DFT results

Ca2Rh3GaGe4 in P-4m2 was studied in DFT-r2SCAN, where its D(E<sub>F</sub>) equals 0.53 per eV per atom. Mg<sub>8</sub>In<sub>2</sub>Ga in Immm was studied in DFT-r2SCAN, where its D(E<sub>F</sub>) equals 0.31 per eV per atom. Within DFT-r2SCAN, CuNiCoSe<sub>4</sub> in Imma is found to have a D(E<sub>F</sub>) of 0.36 per eV per atom. Within DFT-r2SCAN, MnNi<sub>2</sub>Pd<sub>9</sub> in P4/mmm is found to have a D(E<sub>F</sub>) of 1.07 per eV per atom. Within DFT-r2SCAN, Ni<sub>15</sub>IrGe<sub>4</sub> in P4/mmm is found to have a D(E<sub>F</sub>) of 0.72 per eV per atom. Within DFT-r2SCAN, TiV<sub>4</sub>Mo<sub>5</sub> in P4/mmm is found to have a D(E<sub>F</sub>) of 0.91 per eV per atom. TaAl<sub>28</sub> in I-43m was studied in DFT-r2SCAN, where its D(E<sub>F</sub>) equals 0.46 per eV per atom. Within DFT-r2SCAN, Pd<sub>3</sub>CuAg<sub>2</sub> in Cmmm is found to have a D(E<sub>F</sub>) of 0.43 per eV per atom. Rb<sub>3</sub>Ce<sub>2</sub>ThS<sub>6</sub> in C2/m was studied in r2SCAN+rVV10, where its D(E<sub>F</sub>) equals 0.62 per eV per atom. Within DFT-r2SCAN, Ag<sub>2</sub>Mg<sub>2</sub>AsO<sub>6</sub> in C2/m is found to have a D(E<sub>F</sub>) of 0.23 per eV per atom. Within DFT-r2SCAN, Rb2AcF6 in Immm is found to have a D(E<sub>F</sub>) of 0.92 per eV per atom. CaLaPt<sub>2</sub>Ga<sub>2</sub> in P-3m1 was studied in DFT-r2SCAN, where its D(E<sub>F</sub>) equals 0.61 per eV per atom. Within DFT-r2SCAN, UNi₂K₂Se₄ in P1̄, no. 2 is found to have a D(E<sub>F</sub>) of 0.26 per eV per atom. Within DFT-r2SCAN, MoNi<sub>2</sub>Rh in I-4m2 is found to have a D(E<sub>F</sub>) of 0.78 per eV per atom. Within DFT-r2SCAN, SrCuAl<sub>3</sub> in I4mm is found to have a D(E<sub>F</sub>) of 0.34 per eV per atom. Within DFT-r2SCAN, Ni<sub>3</sub>Rh<sub>3</sub>Zn in R-3 is found to have a D(E<sub>F</sub>) of 0.87 per eV per atom.